GGA-PBE predicts that rhombohedral Li2TaNbO6 (R3, #146) (+1.5% biaxial strain parallel to (0001)) has a lattice constant a of 5.265 Å, a lattice constant c of 13.84 Å, a density of 5.753 g/cm³, a mean distance to the nearest neighbour of 1.953 Å, a shortest distance from Nb to its first shell of neighbours of 1.906 Å and a longest distance from Nb to its first shell of neighbours of 2.128 Å.
r²SCAN gives SnSi4C (P3m1) (+0.8% biaxial strain in the (0001) plane) a lattice constant a of 3.751 Å, a lattice constant c of 9.362 Å, a density of 3.537 g/cm³, a mean distance to the nearest neighbour of 2.194 Å, a shortest distance from Si to its first shell of neighbours of 1.907 Å and a longest distance from Si to its first shell of neighbours of 2.570 Å.